Computed values

monoclinic Cd$_2$HfSiN$_4$ [Pc]
functional: SevenNet-0 (machine-learned potential)
lowest optical phonon at the zone centre (negative if imaginary): 77.47 cm⁻¹

WMoS4 [P-6m2], +0.75% biaxial strain in the (0001) plane
functional: optB88-vdW
lowest optical phonon at the zone centre (negative if imaginary): 30.17 cm⁻¹

cotunnite-type SrH$_2$, -3.6% (001) biaxial strain, out-of-plane dimension fixed
functional: GGA-PBE
lowest optical phonon at the zone centre (negative if imaginary): 82.03 cm⁻¹
mean electronic relative permittivity: 4.187
long-wavelength refractive index (mean over directions): 2.046

Ga2ScAlO6 [R-3]
functional: GGA-PBEsol
lowest optical phonon at the zone centre (negative if imaginary): 138.6 cm⁻¹
mean electronic relative permittivity: 4.105
long-wavelength refractive index (mean over directions): 2.026
birefringence (extraordinary less ordinary index): -0.195